First-principles data

According to HISS+SOC, ZrSiS₄ [P2/m, No. 10] (remark: doubtful: it includes the strain energy of another functional's geometry) has a formation energy referenced to the P3̄m1 phases of SiS₂ and ZrS₂ of 150.6 meV atom⁻¹.